Calculated properties

Within r2SCAN+rVV10, a surface Mo atom (bonded to 10 Mo, and to Cl and Si of the adsorbate; 0.1 Å above the adsorbate-free surface's top heavy atom) beside intact adsorbed SiH2Cl2 on clean (110) surface of molybdenum (coverage 0.89 per nm²) (remark: at best metastable, as a reacted form is lower) is found to have a minimum Mo–Mo bond length of 2.69 Å, a largest bonded Mo–Mo distance of 3.19 Å, a surface–adsorbate Mo–Cl bond length of 2.59 Å and a surface–adsorbate Mo–Si bond length of 2.86 Å.